When Ni5Zn3Ga2 (R-3m) is calculated with r2SCAN, the G is 37 GPa and the elastic modulus is 105 GPa.
We ran r²SCAN+rVV10 on the (0001) surface of CaIn(OH)S2 (R-3m) and found that its E_vac − E_VBM (semilocal DFT) is 7.28 eV and its EA (semi-local DFT) is 4.98 eV.
When Pt2BP7F24 (R3m) is calculated with HSE06+D3, the calculated E_g^SOC is 4.08 eV and the E_compound − E_competing phases is 69 meV/atom.
We ran r2SCAN on v_Mn^0 in Al3Mn4Ni5 (P3m1) and found that its total magnetic moment change ΔM upon vacancy formation is 3.59 Bohr magnetons.
When calcium vanadate apatite Ca5HO13V3 (P6_3) is calculated with r²SCAN+U, the magnetic moment is 0.00 Bohr magnetons per atom.
When C2Nb2Zr (Fddd) is calculated with r2SCAN, the bulk modulus B_0 is 202 GPa.
When AgAlMgO4Zn (Pc) is calculated with r2SCAN, the enthalpy of formation is -2.17 eV atom⁻¹.
We ran r2SCAN on Hf5Hg3N3 (P3m1) and found that its crystallographic density D_x is 14.37 g/cm^3, its E_compound − E_competing phases is 66 meV/atom, its cohesive energy of the solid is 5.39 eV atom⁻¹ and its Fermi-level density of states is 0.35 per eV per atom.
We ran r2SCAN on the double perovskite Ca3O6W (1 0 0) surface (remark: perhaps lowered by a distortion) and found that its γ_surf is 1.23 J/m^2.
When the CaNdNiO6Ta (0 0 1) surface (P2_1) is calculated with band alignment (HSE06, as a correction to r²SCAN+U) (remark: from the mean of two faces 1.2 eV apart; about 1.0 eV more on a face of like energy), the HSE06 limiting barrier height from GaAs at the most stable surface is 0.81 eV.
When the Eu3GaO (1 1 0) surface (Imma) is calculated with r2SCAN, the γ_surf is 0.93 J/m^2.
We ran r2SCAN on the Bi5Nb3O16 (1 1 -1) surface (P2) (remark: may be polar) and found that its γ_surf is 0.92 J/m^2.
When As4KMn (C2) is calculated with r2SCAN, the maximum local moment m_max is 3.84 Bohr magnetons, the magnetization is 0.00 T and the magnetic energy difference ΔE = E_other − E_FM (lowest-energy other order) is -67 meV per magnetic atom.
We ran DD-r²SCANH with spin-orbit coupling on Ag2F6In2S (Fd-3m) and found that its energy by which the lowest direct gap exceeds the band gap with the DD-r2SCANH functional is 0.00 eV.
We ran r²SCAN+rVV10 on InP (P42/mnm) and found that its magnetic moment is 0.00 Bohr magnetons per atom.
We ran r2SCAN on the AlFeRuV (1 1 0) surface (F-43m) (non-spin-polarized) and found that its workfunction is 4.73 eV.